TASK on r²SCAN geometries run on InGaZnO4 (space group R3m) doped with 3.1×10²¹ cm⁻³ Nb on 25% of the In sites, crystal with Ga and Zn in separate layers, periodic array of neutral dopants, at the undoped r2SCAN lattice, site symmetry 3m, no spin-orbit coupling (remark: not checked against measurements; another form is close in energy, and other methods may prefer it; dopant states pin the Fermi level, so the carrier count is an estimate) finished: E_F − E_C = 0.912 eV
ωB97M-V//ωB97X-D3(BJ) run on gaseous CoF4⁺, septet, cation of: cobalt tetrafluoride (remark: a ground state's spin is unsure) finished: electronic energy of the singlet relative to the septet = 0.17 eV
HSE06 ΔSCF on r²SCAN+rVV10 geometries run on pristine surface of amorphous InGaZnO4, surface Zn atom (bonded to 3 O, and to Cl of the adsorbate; 2.7 Å below the adsorbate-free surface's top heavy atom) beside intact adsorbed BCl3, coverage 0.86 × 10¹⁴ cm⁻² (remark: its lab check passed, but had no case like this; one small patch, and a learned potential made the glass; partly dissociated, with a bond stretched by over 18%; its calibration, in a metal, may not carry over; at best metastable, as a reacted form is lower) finished: Zn 2p3/2 core-level binding energy (CLBE, from the surface's pre-adsorption vacuum level, aligned to one measured peak) = 1027.52 eV
ωB97X-D3(BJ) run on gaseous TaCl2(NMe2)⁻, doublet, anion of: dichloro(dimethylamido)tantalum (remark: a ground state's spin is unsure) finished: distance from central Ta to ligand Cl = 2.355 angstrom, Ta–N distance = 1.989 angstrom, Cl–Ta–Cl valence angle = 148 °, angle between the Ta–Cl and Ta–N bonds = 106 °
RPBE ΔSCF on r²SCAN+rVV10 geometries run on (111) surface of iridium with 25% of its fcc hollows occupied by oxygen in a 2×2 superstructure, C atom (bonded to H and 2 C, and to O of the surface) of intact adsorbed benzene, coverage 0.98 × 10¹⁴ cm⁻² (remark: not checked against measurements; a bond of the surface opens) finished: core-level C 1s binding-energy shift (relative to C bonded to H and 2 C in gaseous C6H6, after adding the adsorbate-free surface's work function) = 0.66 eV
HSE06 on r²SCAN geometries run on amorphous In-Ga-Zn-O (In:Ga:Zn = 5:1:3), O atom (neighbours Ga at 1.80 Å (which has 4 O), In at 2.13 Å (5 O), In at 2.15 Å (5 O); 3.21 Å from the defect) at an O vacancy (charge +1; the missing O was bonded to 3 In and 1 Zn; nearest metals Zn at 1.8 Å, In at 2.1 Å, In at 2.2 Å, In at 2.8 Å and Zn at 3.0 Å) (remark: a learned potential made the glass; it may ionize in a larger cell; this form is never the stable one in HSE06) finished: local s spin magnetization inside the PAW sphere = 0.008 electrons, p contribution to the atom's net spin in its projector augmented-wave (PAW) sphere = 0.028 electrons
RPBE run on Bi impurity at the Σ5 (310)[001] symmetric tilt grain boundary in face-centered cubic Cu, one impurity atom per 0.81 nm² (remark: the same calculation in r2SCAN missed its lab check) finished: minimum segregation energy over all sites, relative to a substitutional site in bulk Cu (negative if bound) = -1.36 eV
DFT-r2SCAN run on orthorhombic hafnium oxide in Pca21, No. 29, molybdenum substitutional on hafnium (remark: the spin is unsure) finished: unpaired-spin count for q = -4 = 0.0, Mo site-projected magnetic moment inside the PAW augmentation sphere, defect charge +1 = 0.86 Bohr magnetons, Mo site-projected magnetic moment inside the PAW augmentation sphere, defect charge 0 = 1.70 Bohr magnetons, Mo site-projected magnetic moment inside the PAW augmentation sphere, defect charge -1 = 2.52 Bohr magnetons, Mo site-projected magnetic moment inside the PAW augmentation sphere, defect charge -2 = 1.82 Bohr magnetons, Mo site-projected magnetic moment inside the PAW augmentation sphere, defect charge -3 = 0.98 Bohr magnetons
r²SCAN ΔSCF on r²SCAN+rVV10 geometries run on clean (110) surface of tungsten, Si atom (bonded to 3 C and Cl) of intact adsorbed SiMe3Cl, coverage 0.88 × 10¹⁴ cm⁻² (remark: its lab check passed, but had no case like this; at best metastable, as a reacted form is lower; a charge-transfer final state, so the main line may lie higher) finished: Si 2p3/2 binding energy (referenced to the Fermi level, calibrated to one measured line) = 101.42 eV
ωB97M-V//r²SCAN+rVV10 run on CoCp(CO)2 adsorbed on bare anatase TiO2(101), molecularly adsorbed at 0.86 per nm² (remark: not checked against measurements) finished: E_ads (negative for stable adsorption) = -1.00 eV
transition-state theory on rev-vdW-DF2//r²SCAN+rVV10 run on amorphous Si3N4, surface groups: 4.3 NH2/nm² + 4.3 NH/nm², H2 adsorbed on a full inhibitor layer of HCOOH (bound by HCOOH + NH2* → CHO2* + NH3; 4.3 per nm²), 1.16 nm² slab cell, gas phase at 10 Pa (remark: r2SCAN+rVV10 missed its lab check on layers' densities and losses; one patch of a glass that a learned potential made; the slab has a lower form) finished: log10 θ_eq of the intact molecule at 250 °C, neglecting reactions = -7.8
r²SCAN+rVV10 run on bare ruthenium(0001), reaction HfCpCl3 → Hf(C5H5)Cl2* + Cl* (HfCpCl3 = trichloro(cyclopentadienyl)hafnium) at a full inhibitor layer of aniline (bound by aniline → C6H6N* + ½ H2; 1.9 per nm²), less one molecule per cell,, 1.57 nm² of surface per supercell (remark: not checked against measurements) finished: reaction energy before product desorption, relative to the separated reactants = -3.06 eV